DFT results

Within LAK with a full core hole on r2SCAN geometries, an O atom (neighbours Zn at 2.01 Å (which has 4 O), Zn at 2.05 Å (4 O), Zn at 2.05 Å (4 O), In at 2.19 Å (6 O)) in amorphous InGaZnO4 generated with a cooling rate of 270 K/ps (melt-quench model no. 5, without defects, 1 eV smearing, energy calibration from the experimental ZnO peak position) (remark: not checked against measurements; a learned potential made the glass) is found to have a σ_peak (O K-edge absorption, 1st of 4 peaks) of 0.83 Mb, an absolute height of the 2nd of 4 peaks in the oxygen K-edge absorption spectrum of 0.80 Mb, a σ_abs at the 3rd of 4 O K-edge peaks of 0.52 Mb and a cross section at the 4th of 4 maxima in the O K-edge XANES of 0.38 Mb.